Q: What does r2SCAN+rVV10 give for a neutral Rh-on-Co antisite defect (next to 8 Co and 4 Pt) in RhCo5Pt2 (I4/mmm) (32-atom cell)?
A: The electronic density of states near the Fermi level (within about 0.4 eV) is 0.867 states/eV per atom, the spin polarization around the Fermi energy is -65.73 %, the net spin magnetisation per cell is 46.94 μ_B and the max. atomic spin moment ms is 2.183 μ_B.

Task: estimate the HSE06 result for Zr6CoIn2 (P-62m).
Answer: electronic density of states near the Fermi level (within about 0.4 eV) 0.857 states/eV per atom, modulus of rigidity (Hill average) 53.06 GPa, VRH Young's modulus 136.6 GPa, elastic stiffness c11 177.6 GPa, elastic stiffness c12 84.70 GPa and elastic stiffness c13 64.84 GPa

Task: estimate the PBEsol result for a neutral Cu-on-La antisite defect in La2Ir3CuP4 (P-4m2) (30-atom cell).
Answer: electronic density of states near the Fermi level (within about 0.4 eV) 0.420 states/eV per atom

Task: estimate the HSE06 result for a neutral B interstitial in Ti2InN (R3m) (28-atom cell).
Answer: electronic density of states near the Fermi level (within about 0.4 eV) 0.374 states/eV per atom